{"formula": "lithium titanium iodide (Li2TiI6)", "sg": "R-3, rhombohedral", "xc": "rVV10", "calculated band gap [eV]": 0.64}
{"formula": "Sb4SSeTe4", "sg": "Cm, monoclinic", "xc": "rVV10", "remark": "doubtful: the gap is so narrow that the bands may be inverted", "directionally averaged hole effective mass (harmonic mean) [m0]": 0.207}
{"formula": "intermetallic HfZr2Au", "sg": "P4/mmm, tetragonal", "xc": "BEEF-vdW", "formation energy per atom [eV per atom]": -0.29}
{"formula": "Hg4BeSeTe4", "sg": "R3m, rhombohedral", "xc": "PET-OMAD-S (machine-learned potential)", "remark": "without LO-TO splitting", "ω_max(Γ) [cm-1]": 461}
{"formula": "intermetallic TaFeRu2", "sg": "P4/mmm, tetragonal", "xc": "PBEsol", "volume [Å3/atom]": 13.7}
{"formula": "NaCdPTe4", "sg": "I-4, tetragonal", "xc": "PBEsol", "formation energy per atom [eV per atom]": -0.13}
{"formula": "intermetallic La2RhPd", "sg": "Amm2, orthorhombic", "xc": "PBEsol", "bulk modulus B [GPa]": 82}
{"formula": "intermetallic La4Hg3Ga", "sg": "R-3m, rhombohedral", "xc": "HSEsol+SOC", "volume [Å3/atom]": 28.1}
{"formula": "niobium ruthenium silicide (NbRuSi)", "sg": "P-6m2, hexagonal", "xc": "r2SCAN", "lowest optical phonon frequency at Γ (imaginary shown as negative) [cm-1]": 129.0}
{"formula": "intermetallic TiTa2Ru", "sg": "F-43m, cubic", "case": "at 9 GPa", "xc": "PBEsol+DMFT", "calculated band gap [eV]": 0.00}
{"formula": "In2Al3AsP4", "sg": "R3m, rhombohedral", "xc": "HISS", "volume [Å3/atom]": 22.7}
{"formula": "Bi2S2Se", "sg": "R3m, rhombohedral", "xc": "v2-sregTM", "directionally averaged hole effective mass (harmonic mean) [m0]": 0.526}
{"formula": "LiScAlBiO6", "sg": "R3, rhombohedral", "xc": "HSE06", "calculated lowest direct band-gap energy E_dir [eV]": 2.799}
{"formula": "magnesium zinc oxide (Mg3ZnO4)", "sg": "Pmmm, orthorhombic", "case": "+2.4% biaxial strain in the (001) plane, other dimensions held", "xc": "PET-OMAD-S (machine-learned potential)", "energy difference ΔE with respect to the unstrained lattice [meV/atom]": 12.97, "average in-plane normal stress (+ tensile, − compressive) [GPa]": 8.521}
{"formula": "TiPt5", "sg": "Cmmm", "xc": "HSE06", "volume [Å3/atom]": 15.0}
{"formula": "calcium silver silicide (CaAg5Si)", "sg": "P4/mmm, tetragonal", "xc": "PBEsol", "N(E) within ~0.2 eV of EF [states/eV per atom]": 0.335}
{"formula": "V2Nb2CN", "sg": "P3m1, trigonal", "xc": "BEEF-vdW", "formation energy per atom [eV per atom]": -0.61}
{"formula": "Sb4O4SeS", "sg": "Pm, monoclinic", "xc": "MACE-MPA-0+D3(BJ) (machine-learned potential)", "bulk modulus B [GPa]": 25}
{"formula": "BeHg3TeS3", "sg": "R3m", "case": "-0.8% uniaxial strain along [1-100]", "xc": "HSE06", "remark": "without LO-TO splitting", "ω_max(Γ) [cm-1]": 504}
{"formula": "yttrium indium aluminum nitride (YInAl2N4)", "sg": "I-4, tetragonal", "case": "+3% biaxial strain in the (001) plane", "xc": "HSE06", "volume [Å3/atom]": 13.2}
{"formula": "lutetium indium gallium nitride (LuIn6GaN8)", "sg": "P3m1, trigonal", "xc": "HISS", "calculated band gap [eV]": 1.76}
{"formula": "Al2SiS", "sg": "I-42d, tetragonal", "xc": "MS2", "calculated lowest direct band-gap energy E_dir [eV]": 1.879}
{"formula": "intermetallic NbRh", "sg": "P4/mmm, tetragonal", "case": "+1.2% shear strain between [100] and [001]", "xc": "HISS", "lowest optical phonon frequency at Γ (imaginary shown as negative) [cm-1]": 162.4}
{"formula": "LaY2Cd", "sg": "P4/mmm", "xc": "rev-vdW-DF2", "N(E) within ~0.2 eV of EF [states/eV per atom]": 1.314, "average Fermi velocity [10⁵ m/s]": 2.533}
{"formula": "CdZn3Se3Te", "sg": "Pmm2, orthorhombic", "xc": "revTPSS", "remark": "doubtful: it includes the strain energy of another functional's geometry", "formation energy per atom [eV per atom]": -0.53}
{"formula": "Ga4PNSb2", "sg": "Pmm2, orthorhombic", "xc": "PBEsol", "lowest optical phonon frequency at Γ (imaginary shown as negative) [cm-1]": 46.87}
{"formula": "cadmium mercury tin selenide (Cd3HgSn4Se4)", "sg": "P3m1, trigonal", "xc": "PBEsol", "volume [Å3/atom]": 25.2}
{"formula": "Li2HgSiS2Se2", "sg": "C2, monoclinic", "xc": "r2SCAN", "D_calc [g/cm3]": 4.340, "mean NN distance [Å]": 2.300, "lattice constant a [Å]": 12.48, "lattice parameter b [Å]": 5.637, "lattice parameter c [Å]": 5.620, "lattice parameter β (conventional cell) [°]": 115.9}
{"formula": "intermetallic TiRu2Al3", "sg": "P4/mmm, tetragonal", "case": "on the lattice of TiCo2Al3", "xc": "r2SCAN", "product of resistivity and electron mean free path along the c direction [10⁻¹⁶ Ω m²]": 12.41}
{"formula": "SrCo2CuO4", "sg": "P4/mmm", "xc": "r2SCAN", "magnetic moment per atom [μB per atom]": 0.81}
{"formula": "intermetallic MgPt6Pd", "sg": "Fm-3m, cubic", "xc": "EAM (force field)", "polycrystalline longitudinal sound velocity [km/s]": 4.344, "aggregate shear-wave velocity VS [km/s]": 1.840, "Debye characteristic temperature from elastic data [K]": 249.8}
{"formula": "intermetallic LaCuSn", "sg": "F-43m, cubic", "xc": "HSE06", "N(E) within ~0.2 eV of EF [states/eV per atom]": 0.084}